formula & theory & remark & shortest Si-Hf distance (adsorbate Si, surface Hf) [Å] & shortest I-Hf distance (adsorbate I, surface Hf) [Å] & length of the C–N bond in the adsorbed state [Å] & length of the N–Si bond in the adsorbed state [Å] & longest intra-adsorbate Si-I bond length [Å] \\
\hline
SiI2N(CH3)2/HfSi(210) (Si termination, lattice parameters b < c < a) & rev-vdW-DF2 & some starts fell apart, so it may be short-lived & 2.64 & 2.93 & 1.46 & 1.72 & 2.91 \\